DFT results

RPBE predicts that a lone Ti atom adsorbed on Au(111) with both in-plane lattice constants expanded by 1.5% (remark: the same calculation in r2SCAN+rVV10 missed its lab check on metal adatoms) has an Ead, free-atom reference (negative for exothermic adsorption) of -3.448 eV.
RPBE predicts that a single Zr adatom on Cu(100) (remark: the same calculation in r2SCAN+rVV10 missed its lab check on metal adatoms) has an Ead, free-atom reference (negative for exothermic adsorption) of -3.815 eV.
DFT (PBEsol) gives an individual Rh atom on the (100) surface of Al (remark: the same calculation in r2SCAN+rVV10 missed its lab check on metal adatoms; the adatom is metastable, as it's lower once it enters or rearranges the surface; the adatom is partly embedded, or the surface buckles under it) an Ead, free-atom reference (negative for exothermic adsorption) of -8.110 eV.
RPBE gives an isolated Ru atom on Ir(111) precovered with 1/4 monolayer of C (remark: the same calculation in r2SCAN+rVV10 missed its lab check on metal adatoms; the added element's arrangement is assumed) an Ead, free-atom reference (negative for exothermic adsorption) of -6.619 eV.
DFT (PBEsol) gives a lone Rh adatom on Rh(111) capped with one pseudomorphic Co monolayer (remark: the same calculation in r2SCAN+rVV10 missed its lab check on metal adatoms; a lower site may have been missed; it's partly embedded in the top layer; the added element's arrangement is assumed) an Ead, free-atom reference (negative for exothermic adsorption) of -6.013 eV.
DFT (PBEsol) predicts that an individual Na atom on the (100) surface of Pt (remark: the same calculation in r2SCAN+rVV10 missed its lab check on metal adatoms) has an Ead, free-atom reference (negative for exothermic adsorption) of -3.196 eV.
r²SCAN+rVV10 gives a single Co adatom on Ru(0001) with Cu in a quarter of its top layer (remark: this method missed its lab check on metal adatoms; the slab's magnetism may be an artefact; the added element's arrangement is assumed) an Ead, free-atom reference (negative for exothermic adsorption) of -4.038 eV.
DFT (PBEsol) gives an individual Au atom on the (0001) surface of Mg (remark: the same calculation in r2SCAN+rVV10 missed its lab check on metal adatoms) an Ead, free-atom reference (negative for exothermic adsorption) of -3.706 eV.
DFT (PBEsol) gives an individual Ti atom on the (100) surface of Pd (remark: the same calculation in r2SCAN+rVV10 missed its lab check on metal adatoms; the adatom is metastable, as it's lower once it enters or rearranges the surface) an Ead, free-atom reference (negative for exothermic adsorption) of -7.672 eV.
DFT (PBEsol) predicts that an individual Bi atom on the (110) surface of W (remark: the same calculation in r2SCAN+rVV10 missed its lab check on metal adatoms) has an Ead, free-atom reference (negative for exothermic adsorption) of -4.743 eV.
r²SCAN+rVV10 gives an individual In atom on the (100) surface of Ni (remark: this method missed its lab check on metal adatoms) an Ead, free-atom reference (negative for exothermic adsorption) of -3.707 eV.
r²SCAN+rVV10 gives an individual Fe atom on the (0001) surface of Re (remark: this method missed its lab check on metal adatoms) an Ead, free-atom reference (negative for exothermic adsorption) of -4.241 eV.